r2SCAN+SOC run on ZrGe2S5Te [Cm] finished: directionally averaged hole effective mass (harmonic mean) = 0.852 m0
AK13 run on Zr3GeO8 [P-43m] (remark: doubtful) finished: directionally averaged hole effective mass (harmonic mean) = 3.549 m0
r2SCAN meta-GGA run on Ga5SbAs4 [I-4] finished: directionally averaged hole effective mass (harmonic mean) = 0.103 m0
DFT (PBEsol) run on Tl2H2IBr3 [Fmm2] finished: directionally averaged hole effective mass (harmonic mean) = 0.468 m0, shear modulus (VRH average) = 6.49 GPa, aggregate Young's modulus Y (VRH) = 17.18 GPa, maximum zone-centre vibrational frequency of the computational cell = 1121 1/cm, enthalpy of mixing ΔH_mix from the I4/mcm end members TlHBr2 and TlHI2 = 4.395 meV atom⁻¹, Hill-averaged Poisson ratio = 0.323
r2SCAN meta-GGA run on Cs2LiAlCl6 [Fm-3m] (remark: doubtful) finished: directionally averaged hole effective mass (harmonic mean) = 1.499 m0
DFT (PBEsol) run on La3YB4S12 [Pm] finished: directionally averaged hole effective mass (harmonic mean) = 1.133 m0
r2SCAN meta-GGA run on SnSi7C8 [P-4m2] (remark: doubtful) finished: directionally averaged hole effective mass (harmonic mean) = 0.845 m0
vdW-DF3-opt2 run on NaIrTe2 [P63/mmc] finished: directionally averaged hole effective mass (harmonic mean) = 0.569 m0
DFT-LDA run on LaPtSb [F-43m] finished: directionally averaged hole effective mass (harmonic mean) = 0.076 m0
r2SCAN meta-GGA run on Ge2Bi2STe4 [R3m] finished: directionally averaged hole effective mass (harmonic mean) = 0.848 m0
r2SCAN meta-GGA run on CsRbK2CdAs2 [R3m] finished: directionally averaged hole effective mass (harmonic mean) = 1.513 m0
DFT-LDA run on GaSBr [Pmn21] (remark: doubtful) finished: directionally averaged hole effective mass (harmonic mean) = 1.049 m0